Formula	Space group	System	Functional	Valence band maximum below the vacuum level [eV]
GaAl4N5	I-4	(100) surface, 13.9 Å film	r²SCAN	5.9